Ga2Au3Rb (Pnma, no. 62); DFT-r2SCAN; states at the Fermi level 0.28 per eV per atom
Ca4Mn4O11 (P21); r²SCAN+U; electron mass (along a) 0.62 m_e; electron mass (along c) 2.1 m_e; electron mass (along b) 2.3 m_e
La4BiSb2 (I-42d); r²SCAN+rVV10; mean Bader charge (La) 1.30 e; mean Bader charge (Bi) -1.66 e; mean Bader charge (Sb) -1.78 e
TaKRb2Se4 (I-42m, no. 121); r²SCAN+rVV10; calculated band gap 2.34 eV
Zn2PbK2S4 (C2/m, no. 12); r²SCAN+rVV10 shifted to the HSE06 gap; refractive index at long wavelengths 2.33; electronic permittivity 5.41; refractive index at 589 nm 2.47; birefringence at long wavelengths 0.091; birefringence at 589 nm 0.108; onset of direct absorption at 1 per μm 3.12 eV
KNaBeCl4 (P21/m); DFT-HSE06; calculated least direct gap 6.86 eV; calculated band gap with spin-orbit coupling 6.86 eV
AuRhTi (Imm2, no. 44); DFT-r2SCAN; mean Bader charge (Ti) 1.55 e; mean Bader charge (Rh) -0.75 e; mean Bader charge (Au) -0.81 e
CrTa2Se4 (C2/m); DFT-r2SCAN; sizes of spin moments (with spin-orbit coupling, Cr) 3.39 μB
IrNiTiMg (F-43m, no. 216); DFT-r2SCAN; bulk modulus 168 GPa
Ni2MgY2 (Cmmm, no. 65); DFT-r2SCAN; states at the Fermi level 0.69 per eV per atom
CrSnO(BO3) (Pnma); r²SCAN+U; field gradient Vzz (B) 2.47 ×10²¹ V/m²; field gradient's asymmetry (B) 0.05; quadrupole coupling size (B) 2.43 MHz; highest NQR line (B) 1.21 MHz
AlHf3B4 (Pmmm, no. 47); DFT-r2SCAN; states at the Fermi level 0.26 per eV per atom
Zr4SbAs2P (P-6m2, no. 187); DFT-r2SCAN; interband ε2 (3 eV) 11; interband ε2 (5 eV) 9.5
NpCrAgO6 (P-31c, no. 163); DFT-r2SCAN; net magnetic moment 0.22 μB/atom
PtFe (Pmma, no. 51); DFT-r2SCAN; states at the Fermi level per eV per atom of its element (Fe 3d) 0.65; states at the Fermi level per eV per atom of its element (Pt 5d) 0.17
DySCl (P21/c); DFT-r2SCAN; elastic constant (C46) -2.1 GPa
C32H32ClN4O4Ru2 (I-4, no. 82); r²SCAN+rVV10 shifted to the HSE06 gap; refractive index at long wavelengths 1.90; electronic permittivity 3.63; refractive index at 589 nm 2.02; birefringence at long wavelengths 0.086; birefringence at 589 nm 0.252; onset of direct absorption at 1 per μm 2.62 eV
C7H12AlBCl6N2 (P21); r²SCAN+rVV10; hole mass (at 2° from a) 25 m_e
PtCoS4 (P2/m, no. 10); r²SCAN+rVV10 (remark: metallic, and in good metals electrons carry most of the heat); bulk over shear modulus 1.70; longitudinal sound speed 4.50 km/s; transverse sound speed 2.59 km/s; mean sound speed 2.87 km/s; Debye temperature 337 K; minimum lattice thermal conductivity 0.84 W/(m K)
NaW2O9As (P2_12_12_1, no. 19); DFT-r2SCAN; mean electron effective mass 1.60 m_e
PdTiSi (Pnma, no. 62); DFT-r2SCAN; interband ε2 (3 eV) 12; interband ε2 (5 eV) 9.5
PbBi2MgO6 (R3); r²SCAN shifted to the HSE06 gap; refractive index at 589 nm (across c) 2.42; refractive index at 589 nm (along c) 2.34
Ni4CBi2 (I4/mmm, no. 139); DFT-r2SCAN; states at Fermi level with spin-orbit coupling 0.54 per eV per atom
SnMoHf2 (P4/mmm, no. 123); DFT-r2SCAN; nearest neighbours (Hf–Mo) 2.90 Å; nearest neighbours (Hf–Sn) 3.02 Å